First-principles data

formula & symmetry & system & theory & remark & result \\
\hline
parallel bilayer of CdI2-type ZnBr2 sliding from AbC AbC to AbC BcA stacking & - & sites lettered from the bottom, anions in capitals & optB86b-vdW & not checked against measurements; sensitive to the choice of valence shells & layer–layer binding energy E$_{b}$ in the AbC AbC stacking 16.93 meV/Å^2; E$_{b}$ for sliding from AbC AbC stacking 12.65 meV per unit cell; areal energy barrier to sliding, leaving the AbC AbC stacking configuration 1.047 meV/Å^2; sliding barrier starting from the AbC BcA stacking configuration 10.18 meV per unit cell; τ$_{max}$ for interlayer sliding out of AbC AbC stacking 231 MPa \\
Hf replacing Si near the interface of HfO$_{2}$ on Si(001) & - & 1.3 Å into the Si from interface 2, the lower (001) face of Si against HfO2, at a site bonded to 4 Si, Fermi level at the VBM of Si, against hcp Hf and Si & HSE & one site in one model; includes a wider rearrangement of the stack; not converged with the cell's size; its depth differs with its charge; a hybrid's energy for a metal is a doubtful reference; not checked against measurements & ΔE$_{f}$, charge state +2 0.83 eV \\
ruthenium (Ru) & P6$_{3}$/mmc, No. 194 & Si_Ru + O_i defect complex, 96-site supercell, 3.19 Å apart, sharing 2 host neighbours, O beside 4 Ru & r²SCAN & not checked against measurements; may not be converged with the k-mesh & binding energy (positive for attraction) -0.024 eV \\
single O atom inserted into amorphous Ti$_{38}$B$_{25}$N$_{37}$ & - & mean over cells, without zero-point energy & RPBE on rescaled r2SCAN geometries & not checked against measurements; a cell of the glass isn't fully settled; a most stable site has a host atom moved to another place, and a lower one may have been missed; a site's energy may be too low, if the glass itself settled; a learned potential made the glass & solution energy E$_{sol}$ at the lowest-energy site (per atom, referenced to triplet O$_{2}$ gas) -3.97 eV \\
monoclinic hafnium oxide & - & aluminum incorporated on the hafnium sublattice paired with scandium incorporated on the hafnium sublattice, charge -1, spin 1/2, about C1 symmetry, nucleus: Hf with 7 O at 2.03 to 2.28 Å, 3.68 Å from the atom with the most spin & HSE & this charge is never the stable one; the isotropic part lacks core polarization & hafnium-177 hyperfine interaction tensor eigenvalue closest to zero -1.26 MHz; ¹⁷⁷Hf A-tensor eigenvalue of intermediate magnitude -3.95 MHz; largest-magnitude principal value of the ¹⁷⁷Hf hyperfine tensor -4.26 MHz \\
a C dangling bond (backed by three Si, a C adatom over a second-layer C) near the interface of SiO2 on the polar faces of 4H-SiC & - & 0.5 Å into the amorphous SiO2 from interface 1, the Si face, (0001), of 4H-SiC against SiO2, total charge 0, reaction: among the atoms of C• + H2O, a step that breaks Si-C and O-H and forms C-H & r2SCAN+rVV10 & one path at one site in one model; not checked against measurements & final-state energy relative to the isolated neutral dangling bond and gas-phase H$_{2}$O -3.56 eV \\
clean (110) surface of tantalum & - & surface Ta atom (bonded to 10 Ta, and to Zn of the adsorbate; level with the adsorbate-free surface's top heavy atom; one of 3 alike) beside reacted ZnEt2 (split into C2H5Zn (on Ta) and C2H5 (on Ta)), coverage 0.81 per nm² & PBEsol ΔSCF on r2SCAN+rVV10 geometries & its lab check passed, but had no case like this; other products may be lower & Ta 4f7/2 binding energy (referenced to the Fermi level, calibrated to one measured line) 21.87 eV; Ta 4f7/2 BE shift from the substrate signal 0.30 eV \\
the reaction SiHCl2* → SiCl2* + H* on Rh(100) & - & - & r2SCAN+rVV10//rev-vdW-DF2 & the same calculation in rev-vdW-DF2 missed its lab check; the saddle is mainly another motion than the bond's breaking & reaction barrier measured from the adsorbed reactant 0.17 eV \\
the aqueous equilibrium [Ce(C6H4O2)(H2O)7]⁺ + C6H4O2²⁻ ⇌ [Ce(C6H4O2)2(H2O)4]⁻ + 3 H2O & - & ligand, in any protonation state: catecholate & ωB97M-V/SMD//B3LYP-D4 with no outer waters & this method missed its lab check; the method's mean absolute error on like measurements is 9.3 log units & decadic logarithm of the complexation constant at 25 °C 17.1; standard reaction free energy ΔG° at 25 °C -97.7 kJ mol⁻¹ \\
Cl-modified GaAs(110) (1.5 Cl nm⁻² added to the bare surface) & - & recoil ejection of AsCl from the surface, kick along the outward normal to the group AsCl as a whole, which has 3 As-Ga bonds to the surface and whose As lies 1.99 Å below the highest atom, 1.35 nm² cell at 0 K & RPBE on r2SCAN geometries & not checked against measurements & energy required to fully detach neutral AsCl without re-optimisation of either fragment 3.61 eV \\
α-cristobalite SiO$_{2}$(101) slab with single (Q3) silanols at a coverage of 4.9 nm⁻² & - & C atom (in C2H6AlO; bonded to 3 H and O) of the adsorbed product of the step O-AlMe2* + N2O → O-AlMe(OMe)* + N2 (earlier: AlMe3 monomer binds at O-H and loses Me as CH4), coverage 0.61 per nm² & r2SCAN on r2SCAN+rVV10 geometries & the product may have lower forms & ground-state Bader charge of C 0.62 e; Q$_{Bader}$ of C (final state, incl. core-hole charge) -0.54 e; Bader electrons gained by the adsorbate upon core-hole creation (overestimates the charge transfer) 0.08 \\
In-Ga-Zn oxide (amorphous, 1:4:1 metal atomic ratio) & - & Ga atom (bonded to 5 O; 2.56 Å from the defect) at interstitial H (charge -1; as a hydroxyl; nearest metals Ga at 2.4 Å, Ga at 2.6 Å, Zn at 2.7 Å, Ga at 2.8 Å and In at 3.0 Å) & r²SCAN & such values missed their lab check; a learned potential made the glass; it may ionize in a larger cell; metals trap two of the electrons, and in HSE06 such forms are almost never as stable as charge +1 & ⁷¹Ga quadrupolar coupling constant C_Q 14.3 MHz; electric field gradient asymmetry parameter 0.51 \\
free-standing (-111) slab of monoclinic (P21/c) HfO$_{2}$ with 6 cation layers & - & with 2 H2O taken up on each face, doped with 2 Al for Hf and 1 O vacancy per 44 Å² cell, dopants in the outermost cation layer & LDA on r2SCAN+rVV10 geometries & the same calculation in r2SCAN+rVV10 missed its lab check; includes a lasting rearrangement of the host & dopant segregation energy referenced to the central layers of the film (negative values favour segregation) -1.120 eV per Al \\
one F atom replacing one O atom in a-InGaZnO$_{4}$ at a reduced density of 5.24 g/cm³ & - & at an O site originally bonded to Zn at 1.99 Å, Zn at 2.00 Å, In at 2.05 Å, In at 2.16 Å & HSE & a learned potential made the glass; not checked against measurements; one site in one model; includes a lasting rearrangement of the glass & reaction energy ΔE for V_O (charge 0) + ½F$_{2}$ → filled site (charge +1) with E$_{F}$ at the conduction band minimum (negative if favourable) -4.35 eV; reaction energy ΔE for V_O (charge +2) + ½F$_{2}$ → filled site (charge +1) with E$_{F}$ at the conduction band minimum (negative if favourable) -4.80 eV \\
H at the Σ5 (310)[001] symmetric tilt grain boundary in bcc W & - & 1.26 solute atoms per nm² & r²SCAN & this method missed its lab check & segregation energy at the most stable site, relative to the most stable site in bulk W (negative = bound) -1.03 eV \\
amorphous In-Ga-Zn oxide (In:Ga:Zn = 2:1:3) & - & defect-free, quenched sample 7 & r2SCAN ΔSCF & such values missed their lab check; a learned potential made the glass & change in mean BE(O 1s) − mean BE(In 3d) vs. crystalline In$_{2}$O$_{3}$ 0.03 eV; shift in mean XPS binding energy difference (O 1s − Ga 2p), referenced to crystalline β-phase Ga$_{2}$O$_{3}$ -0.22 eV; change in mean BE(O 1s) − mean BE(Zn 2p) vs. crystalline ZnO -0.33 eV \\
OH-covered α-Al$_{2}$O$_{3}$(0001), 15.3 bridging OH per nm² & - & one impact of a neutral 25 eV Ar atom, incident along the normal, on a line that passes 1.44 Å from H 0.8 Å above the top and 0.95 Å from O at the top, slab at 0 K, depths below the host's highest atom, negative above it & r2SCAN molecular dynamics & the total energy wasn't well conserved; one trajectory, not a mean & kinetic energy (KE) of the substrate atoms at a simulation time of 37.4 fs 7.29 eV; kinetic energy (KE) of the substrate atoms at a simulation time of 52.4 fs 7.04 eV; kinetic energy (KE) of the substrate atoms at a simulation time of 128 fs 6.65 eV; kinetic energy (KE) of the substrate atoms at a simulation time of 168.7 fs 6.32 eV; kinetic energy (KE) of the substrate atoms at a simulation time of 197 fs 8.28 eV; kinetic energy (KE) of the substrate atoms at a simulation time of 224.6 fs 6.84 eV \\
amorphous In-Ga-Zn oxide (In:Ga:Zn = 3:1:1) & - & In atom (bonded to 5 O; 3.92 Å from the defect) at interstitial H (charge +1; as a hydroxyl; nearest metals Zn at 2.4 Å, In at 2.6 Å, In at 2.7 Å, In at 2.8 Å and In at 3.4 Å) & HSE06 on r2SCAN geometries & such values missed their lab check, which had only other elements; a learned potential made the glass & ¹¹⁵In quadrupolar coupling constant C_Q 295 MHz \\
β-Si$_{3}$N$_{4}$(0001), bare and reconstructed & - & one impact of a neutral 25 eV N atom, incident along the normal, on a line that passes 1.78 Å from N 0.8 Å below the top and 0.46 Å from Si 1.9 Å below the top, slab at 0 K & r²SCAN & not checked against measurements; one trajectory, not a mean & ΔE$_{lasting}$ = E(relaxed slab with N) + E(whatever left it, at rest) − E(untouched slab) − E(free N) -1.26 eV \\
(OH + H)/Ge(100)-(2×1) (one pair on each dimer, every OH on the same side of the row) & - & etch step (*Ge)2(*GeH)Ge(OH) + HF(g) + HF(g) → (*Ge)(*GeH)GeF(OH) + *GeH + HF(g) (HF breaking the Ge-Ge back bond, with a second HF as the proton's relay), at the Ge that starts bonded to O at 1.80, Ge at 2.44, Ge at 2.45 and Ge at 2.52 Å, whose 2.44 Å bond breaks, 1.28 nm² cell & r2SCAN+rVV10 & the relay never takes the proton & ΔZPE‡ (relative to the adsorbed state) -0.19 eV; zero-point energy difference, transition state minus isolated reactants -0.01 eV \\
one carbon atom on suspended monolayer 1H-MoS$_{2}$ with a single top-side sulfur vacancy & - & - & rev-vdW-DF2 on r2SCAN+rVV10 geometries & r2SCAN+rVV10 missed the one such barrier measured; bonds of the sheet break open; new bonds form within the sheet; partly strain, at r2SCAN+rVV10's lattice constant & energy of the membrane-crossing transition state relative to the separated atom and sheet -2.63 eV \\
Si$_{2}$N$_{2}$O layer on Si(001) & - & Si dangling bond (backed by three Si, a centre of the Pb family) with N in place of the Si near the interface, 0.9 Å into the Si from interface 1 & HSE & one site in one model & net spin magnetic moment in charge state 0 0.00 μB; distance from the N atom to its nearest bonded neighbor, Si, in the 0 charge state 1.850 Å; q$_{IAO}$(N), charge state 0 -0.95 e \\
Ir(111)-(2×2) with 0.25 ML of O in fcc sites & - & surface Ir atom (bonded to O and 9 Ir, and to C of the adsorbate; 1.0 Å below the adsorbate-free surface's top heavy atom) beside the adsorbed product of the step Ru(EtCp)2 → Ru(EtCp)* + EtCp*, coverage 0.98 per nm² & r2SCAN on r2SCAN+rVV10 geometries & the product may have lower forms & ground-state Bader charge of Ir 0.29 e; Q$_{Bader}$ of Ir (final state, incl. core-hole charge) 0.12 e \\
the reactant complex of the gas-phase protolysis WO(NH2)3Cl + NH3 → WO(NH2)4 + HCl & - & singlet & ωB97X-D3(BJ) & - & ΔS(298 K, 1 bar) relative to separated reactants -135.3 J/(mol K); Hirshfeld group charge Q of the atoms originating from the first reactant -0.24 e \\
Ni(iPr-amd)2* → Ni(CH$_{3}$CH(CH$_{2}$)NC(CH$_{3}$)NCH(CH$_{3}$)CH$_{3}$)(iPr-amd)* + H* on Al/Ni-terminated NiAl(110) at a CH$_{3}$CH(CH$_{2}$)CH$_{3}$ precoverage of 1.8 nm⁻² & - & 1.64 nm² cell, iPr-amd: N,N'-diisopropylacetamidinate & harmonic transition-state theory on r2SCAN+rVV10//rev-vdW-DF2 & the same calculation in rev-vdW-DF2 missed its lab check on clean surfaces' barriers; may be too fast, as any rise to the separated fragments isn't counted & log10 of the rate constant of the forward reaction in s⁻¹ at 200 °C 4.1; log10 of the rate constant of the forward reaction in s⁻¹ at 300 °C 5.7; log10 of the rate constant of the forward reaction in s⁻¹ at 400 °C 6.7 \\
the reaction CH2* → CH* + H* on Si/Ti-terminated Ti5Si3(0001) & - & - & rev-vdW-DF2 & the program warned about an electronic state & TS C···H distance (bond cleavage) 1.58 Å; TS imaginary mode frequency with a frozen slab (absolute value) 930 cm^-1; q$_{ads}$(TS), net Bader charge -1.45 e; ZPVE correction to the forward barrier height -0.09 eV \\
baddeleyite (zirconia) & - & iridium incorporated on the zirconium sublattice, charge +3, spin 2, about C1 symmetry, nucleus: Ir with 6 O at 1.86 to 2.00 Å, part of the defect and with the most spin & HSE & - & net unpaired spin inside the atomic Voronoi polyhedron 1.621 electrons; s-projected spin magnetization within the atom's PAW sphere 0.086 electrons; p-orbital spin population in the atom's PAW sphere 0.011 electrons; N$_{d}$↑ − N$_{d}$↓ in the atom's PAW sphere 1.635 electrons \\
zinc-blende indium phosphide & F-43m, No. 216 & rhenium incorporated on the indium sublattice, net spin 2 μB at charge +2 and 1 μB at charge +1 & HSE & - & generalised configuration coordinate offset ΔQ between the +2 and +1 charge states 1.48 amu^½ Å; ΔR$_{max}$ between charge states +2 and +1 0.04 Å \\
bixbyite indium oxide & - & selenium incorporated on the oxygen sublattice, charge +4, Se relaxed off the site, like an interstitial beside a vacancy, no free-carrier scattering, 1e20 defects/cm³, 300 K, relaxation-time approximation & PBEsol (partly with r2SCAN force constants) + T-matrix and Boltzmann transport & the same calculation in r2SCAN missed its lab check on dopants that give free carriers; the defect's scattering is probably a little low & frequency below which phonons contribute 50% of κ$_{L}$ 1.1 THz; phonon mean free path ℓ at which the normalised accumulated κ is 50% 130 nm \\
β-gallium oxide & - & aluminum incorporated on the gallium sublattice paired with a vacancy on the oxygen sublattice, on the O site with 3 Ga neighbours at a mean 1.91 Å and the Ga site with 6 O neighbours at a mean 2.00 Å, net spin 0 μB at charge +2 and 1 μB at charge +1, in a metastable form at charge +2 & HSE & one charge is never the lowest (negative U); the pair isn't bound at some charges; one vibration describes it poorly; from an extrapolated curve; such values missed their lab check & HR factor, q = +1, starting at the q = +2 geometry 96 \\
rutile tin dioxide & P4$_{2}$/mnm, No. 136 & nitrogen incorporated on the oxygen sublattice, net spin 1 μB at charge 0 and 0 μB at charge -1 & r²SCAN & this method missed its lab check & trap level E$_{t}$ − E$_{v}$ (0/−1) 1.65 eV; trap depth E$_{c}$ − E$_{t}$ (0/−1) 0.13 eV \\
gas-phase abstraction Rh(Me-amd)(CO)$_{2}$ + Br → Rh(CH$_{3}$NC(CH$_{3}$)NCH$_{2}$)(CO)$_{2}$ + HBr & - & Me-amd: N,N'-dimethylacetamidinate & ωB97X-D3(BJ) & - & entropy of reaction at 298 K and 1 bar 17.1 J/(mol K); ZPE contribution to the enthalpy of reaction -16.4 kJ mol⁻¹ \\